{"compound": "HfZrTi6N8", "space_group": "Amm2", "method": "r2SCAN", "electronic density of states near the Fermi level (within about 0.4 eV) [states/eV per atom]": 0.395, "ZrTi3N4–HfTi3N4 mixing energy (Cmmm endmembers as reference) [meV per atom]": -0.338}